Q: What does r2SCAN on HSE06 geometries give for an Os$_{Si}$ center in 4H-SiC (space group P6$_{3}$mc) (4H polytype, charge +1, spin 1/2, on the quasi-cubic site of Si, about Cs symmetry, nucleus: Os with 4 C at 1.95 to 1.98 Å, part of the defect and with the most spin)?
A: The N↑ − N↓ in the atom's Voronoi cell is 0.609 electrons.

Task: estimate the BEEF-vdW on rev-vdW-DF2 geometries result for an ordered monolayer of the thiol C12H23F3S (R-SH → RS* + ½ H2, R = 12,12,12-trifluorododecyl) on bare Al(111) (4.15 molecules per nm², 2 per cell) (remark: not checked against measurements).
Answer: φ (uncoated substrate) 4.27 eV

Task: estimate the r2SCAN+rVV10 result for Pca2₁ ZrO$_{2}$ with 6.25% La on cation sites and 3.12% H on anion sites (stress-free, one quasi-random Zr30La2O62H2 cell, uniform polarization reversal through the tetragonal structure).
Answer: transition-state cell volume normalized per cation site 34.64 Å^3 and calculated band gap E$_{g}$ (at the transition state) 4.4 eV

Q: What does r2SCAN molecular dynamics give for the recoil ejection of SiBr from the surface of H-terminated Si(111) (initially one H per surface Si) with 0.9 H atoms per nm² replaced by Br (kick along the outward normal to the group SiBr as a whole, which has 3 Si-Si bonds to the surface and whose Si lies 2.26 Å below the highest atom, 1.15 nm² cell at 0 K) (remark: not checked against measurements)?
A: The est. post-escape outward K.E. of SiBr (recoil energy 19.84 eV) is 9.51 eV and the est. post-escape outward K.E. of SiBr (recoil energy 22.13 eV) is 12.73 eV.

Task: estimate the PBE0-D3(BJ) on r2SCAN+rVV10 geometries result for one Xe atom in amorphous TiSi2O6 (at one cell's bottleneck, in a ring of 2 Ti, 5 Si and 7 O atoms, centred 1.53 Å from the nearest atom of the undisturbed glass, closest contact Xe to Ti 2.74 Å) (remark: not checked against measurements; a learned potential made the glass; bonds of the glass change).
Answer: permeation energy barrier ΔE$_{perm}$ (top of the easiest pathway through the glass, with the free gas as zero) 2.67 eV and diffusion barrier (highest point on the lowest-barrier path through the glass, relative to the lowest-energy site) 2.91 eV

Q: What does HSE06 on r2SCAN geometries give for an O atom (bonded to 2 In and 2 Zn at 1.96 to 2.26 Å) in amorphous In-Zn mixed oxide with a molar In-to-Zn ratio of 1:1 (defect-free, quenched sample 6) (remark: such values missed their lab check; a learned potential made the glass)?
A: The oxygen-17 quadrupolar coupling C_Q is -1.54 MHz.

Q: What does r2SCAN+rVV10 give for a free-standing (011) film of 12 cation layers cut from polar orthorhombic (Pca21) HfO2 (polar axis c, bare) (remark: not checked against measurements; includes the effect of the field from its faces' net charge; it may have no barrier to the lower form; only metastable)?
A: The excess normal force per unit width per face along the 5.22 Å cell edge (positive in tension) is -2.64 N/m, the excess stress per surface transverse to the 5.22 Å cell edge (positive values tensile) is 1.71 N/m and the absolute excess shear stress per surface along the 5.22 Å lattice vector is 0.56 N/m.

Q: What does r2SCAN+rVV10 give for the etch step F2(g) → F (on a further Ge) + F (on the site's neighbour Ge and a further Si), with the surface's Ge-Si parted (the first reaction of F2 near the Ge-Ge back bond of (*Ge)(*Si)(*SiF)GeF) on fluorine-passivated Si$_{0.5}$Ge$_{0.5}$(100)-2×1 surface with a single F bonded to every dimer atom (near the site: one Ge that starts bonded to Si at 2.37, Ge at 2.43, Ge at 2.45 and Ge at 2.45 Å, 1.22 nm² cell) (remark: one random arrangement of the alloy)?
A: The zero-point energy correction to the adsorption energy prior to reaction is 0.03 eV and the ZPE(product) − ZPE(separated reactants) is 0.04 eV.

Task: estimate the r2SCAN result for an O atom (bonded to 2 In and 1 Ga at 1.85 to 2.18 Å) in amorphous In-Ga mixed oxide with a molar In-to-Ga ratio of 1:2 (defect-free, quenched sample 7) (remark: such values missed their lab check; a learned potential made the glass).
Answer: oxygen-17 quadrupolar coupling C_Q -2.77 MHz and EFG asymmetry parameter η 0.75

Q: What does r2SCAN+rVV10 give for the band of the Mo-Cl stretch of Cl bonded to Mo (mixed with the motion of the slab's own bonds; one mode per cell) at the reacting site after the step O-H* + MoO2Cl2 → O-MoO2Cl* + HCl on TiN(111) with a full layer of O on the sites of the next N layer and H on one O in three (0.9 nm² cell) (remark: not checked against measurements; an idealized termination; the product may have lower forms)?
A: The IR intensity per cell with the field normal to the surface is 22 km/mol.

Q: What does r2SCAN on HSE06 geometries give for a Ta$_{Al}$ center in wurtzite AlN (charge 0, spin 1, about C3v symmetry, nucleus: Al with 4 N at 1.87 to 1.92 Å, 2.88 Å from the atom with the most spin, mean of 3 alike) (remark: the isotropic part lacks core polarization)?
A: The ²⁷Al Fermi contact coupling A$_{iso}$ is 12.1 MHz and the ²⁷Al anisotropic hyperfine constant b (A∥ = a + 2b) is -0.27 MHz.

Task: estimate the one-shot HSE06 on r2SCAN+rVV10 orbitals and geometries result for a free-standing (001) film of 6 cation layers cut from antipolar orthorhombic (Pbca) ZrO2 (indexed on a 10.1 × 5.3 × 5.1 Å cell, at +1.5% biaxial strain, bare) (remark: not checked against measurements; it may have no barrier to the lower form; only metastable).
Answer: specific surface energy (mean of both faces, relative to the equally strained crystal) 1.5 J/m² and excess energy over the strain-free bulk monoclinic polymorph (P21/c) 517.0 meV per cation